DFT results

Crystal, System, Method, Remark, "Adsorption energy, defined as E(adsorbate/surface) − E(surface) − E(free adsorbate) [eV]"
"Ti(NMe2)4 adsorbed on Si(100)-(2×1), with one F on each dimer atom", "undissociated, 0.85 molecules/nm²", r2SCAN+rVV10, "not checked against measurements; partly dissociated, with a bond stretched by over 18%; at best metastable, as a reacted form is lower in r2SCAN+rVV10", -1.33